Computed values

## Ge–Si bond cleavage in GeH(OH)2-SiH3 (a cluster model of SiGe) by NH2O⁻ in aqueous solution, 1 M etchant, 3 more waters treated explicitly, associative channel
ωB97M-V/C-PCM//B3LYP-D4 results
remark: this method missed its lab check
Gibbs energy change ΔG for forming the prereaction complex from the separated reactants at 25 °C: -12.5 kJ mol⁻¹
ΔG at 25 °C from the separated reactants to the first transition state (Ge–O bond formation with hydrogen transfer): 13.5 kJ mol⁻¹
Gibbs free energy at 25 °C of adduct intermediate Int1 referenced to the infinitely separated reactants: -2.9 kJ mol⁻¹
ΔG‡(TS2) with respect to the separated reactants for Ge–Si bond scission at 25 °C: 67.8 kJ mol⁻¹
Gibbs free energy change at 25 °C from the separated reactants to the second intermediate, with the bond broken and a new group bonded to the central atom: 52.5 kJ mol⁻¹
free energy of the third activated complex (H transfer) relative to the sum of the individual reactant free energies at 25 °C: 66.3 kJ mol⁻¹